| Compound | Space group | Case | Method | Result |
|---|---|---|---|---|
| K2RuCl4F2 | C2/m, monoclinic | 99Ru Mössbauer resonance | r²SCAN | isomer shift at Ru nuclei with respect to a metallic Ru absorber -0.33 mm/s; Ru quadrupole interaction eQV_zz 1.21 mm/s; electric field gradient (EFG) Vzz at ruthenium nuclei 15.6 ×10²¹ V/m²; Ru-site field-gradient asymmetry parameter 0.01 |
| Nb6RuAu | Pm-3 | 99Ru Mössbauer spectrum | r²SCAN | isomer shift at Ru nuclei with respect to a metallic Ru absorber 0.15 mm/s; Ru quadrupole interaction eQV_zz 0.00 mm/s |
| Ca2LuRuO6 | P21/c, monoclinic | 99Ru Mössbauer resonance | r²SCAN | isomer shift at Ru nuclei with respect to a metallic Ru absorber 0.06 mm/s; Ru quadrupole interaction eQV_zz -0.08 mm/s; electric field gradient (EFG) Vzz at ruthenium nuclei -1.05 ×10²¹ V/m²; Ru-site field-gradient asymmetry parameter 0.83 |
| Ti4NbRu | C2/m | 99Ru Mössbauer spectrum | r²SCAN | isomer shift at Ru nuclei with respect to a metallic Ru absorber 0.17 mm/s; Ru quadrupole interaction eQV_zz 0.39 mm/s; electric field gradient (EFG) Vzz at ruthenium nuclei 5.06 ×10²¹ V/m²; Ru-site field-gradient asymmetry parameter 0.57 |